Calculated properties

We ran WC on GaAgSc [Imm2] and found that its average DOS within approximately ±0.4 eV of the Fermi level is 0.586 states/eV per atom.
When AuZnAl4 [I41/amd] is calculated with BEEF-vdW, the average DOS within approximately ±0.4 eV of the Fermi level is 0.266 states/eV per atom.
We ran PBEsol on Rh4Zr4Zn3Mg [I4mm] (under uniaxial strain of -2.4% in the [001] direction) and found that its average DOS within approximately ±0.4 eV of the Fermi level is 0.604 states/eV per atom, its strain energy is 4.297 meV/atom and its tension-positive uniaxial stress is -3.551 GPa.
When PdNiCo4Y6 [I4/mmm] (under uniaxial strain of -2.4% in the [100] direction) is calculated with HSE06, the average DOS within approximately ±0.4 eV of the Fermi level is 0.429 states/eV per atom, the DOS spin polarization near E_F is 16.87 %, the maximum site-projected spin moment is 1.586 Bohr magnetons, the strain energy is 4.557 meV/atom and the tension-positive uniaxial stress is -3.018 GPa.
When Rh2CuTi3 [P4/mmm] is calculated with LDA (VWN), the average DOS within approximately ±0.4 eV of the Fermi level is 1.172 states/eV per atom.
When NbPt3 [P63/mmc] is calculated with r2SCAN, the average DOS within approximately ±0.4 eV of the Fermi level is 0.566 states/eV per atom and the maximum zone-centre phonon frequency ω_max of the modelled cell is 182.5 1/cm.
We ran LDA on Co3VTa2 [R-3m] and found that its average DOS within approximately ±0.4 eV of the Fermi level is 1.117 states/eV per atom.
When Zn2RhSc2La [I4mm] is calculated with HISS+SOC, the average DOS within approximately ±0.4 eV of the Fermi level is 0.538 states/eV per atom.
We ran HSE12 on Ni6Lu2YCa3 [Cmmm] (cell parameters taken from Ca3YLu2Rh6) and found that its average DOS within approximately ±0.4 eV of the Fermi level is 0.425 states/eV per atom.
When RuIrLa4Ca4 [I4/mmm] is calculated with HSE06, the average DOS within approximately ±0.4 eV of the Fermi level is 0.727 states/eV per atom, the Hill shear modulus is 18.98 GPa, the Young's modulus (Voigt–Reuss–Hill average) is 48.54 GPa, the maximum zone-centre phonon frequency ω_max of the modelled cell is 209.9 1/cm, the VRH Poisson's ratio is 0.279 and the polycrystalline P-wave velocity is 3.683 km s⁻¹.
When GaCu2Mg [C2/m] is calculated with r2SCAN, the average DOS within approximately ±0.4 eV of the Fermi level is 0.253 states/eV per atom.
We ran rVV10 on ZnVSe2 [P-4m2] (cell parameters taken from VMnSe2) and found that its average DOS within approximately ±0.4 eV of the Fermi level is 0.824 states/eV per atom, its maximum zone-centre phonon frequency ω_max of the modelled cell is 310.9 1/cm and its maximum site-projected spin moment is 1.716 Bohr magnetons.
We ran r²SCAN+SOC on Al4Ir5RuMo2 [I4/mmm] (+1.6% [100] uniaxial strain, lateral dimensions fixed) and found that its average DOS within approximately ±0.4 eV of the Fermi level is 0.296 states/eV per atom.
We ran r²SCAN+rVV10 on PtMoTi4 [P4/mmm] and found that its average DOS within approximately ±0.4 eV of the Fermi level is 1.173 states/eV per atom.
We ran SOGGA on Al2CuO4 spinel and found that its average DOS within approximately ±0.4 eV of the Fermi level is 0.484 states/eV per atom, its DOS spin polarization near E_F is -69.48 % and its maximum site-projected spin moment is 0.638 Bohr magnetons.
When GaTi3C2 MAX phase is calculated with WC, the average DOS within approximately ±0.4 eV of the Fermi level is 0.299 states/eV per atom.